Simulation summary

Within TASK, ordered Mg0.25Cd0.25Zn0.5O (space group I-4m2) (+2% (001) biaxial strain) is found to have a calculated E_g^dir of 3.561 eV.
Within MACE-MPA-0 (machine-learned potential), ordered Cd0.75Hg0.25S0.5Te0.5 (space group P3m1) (+2% uniaxial strain parallel to [0001]) is found to have a volume of 31.8 Å3/atom.
Mg2BaO3 (space group Immm) (-0.8% (100) biaxial strain) was studied in rigid-ion Morse (force field), where its volume equals 13.3 Å3/atom.
Within LDA, Ga2Mn (space group P4/mmm) is found to have a near-Fermi-level density of states (DOS, window half-width ≈ 0.2 eV) of 0.510 states/eV per atom, an average electron speed at the Fermi level of 3.675 10⁵ m/s, a spin polarisation near the Fermi level of -1.26 % and a maximum atom-resolved spin moment of 1.469 Bohr magnetons.